Computed values

r2SCAN+rVV10 gives Sb2Te(0001) (P-3m1) covered by HfB12(100) (Fm-3m) a work of interfacial separation of 0.95 J/m², a shortest nearest-neighbor distance across the interface of 2.21 Å and a CPD of 0.41 eV.
r2SCAN+rVV10 predicts that AgInS2(110) (I-42d) covered by AlGaAs2(112) (P-4m2) [zincblende (110)], coincidence cell 2 has a work of separation (WoS) of 1.49 J/m², a distance between the closest film and substrate atoms of 2.27 Å and an interface dipole energy of -0.15 eV.
r2SCAN+rVV10 gives NiAl(110) (Pm-3m) covered by Nb2B3(010) (Cmcm) a work of interfacial separation of 3.65 J/m², a shortest nearest-neighbor distance across the interface of 2.20 Å and a CPD of -0.71 eV.
r2SCAN+rVV10 predicts that P4/mmm TiAl(110) on R32 Ni3S2(10-11) has a work of interfacial separation of 3.13 J/m², a shortest nearest-neighbor distance across the interface of 2.31 Å and a CPD of -0.53 eV.